First-principles data

formula  case  method  ΔE_f [eV]
wurtz-stannite Ag2CdGeS4  neutral vacancy on the S sublattice (VS), S-rich growth conditions  r2SCAN+rVV10  1.75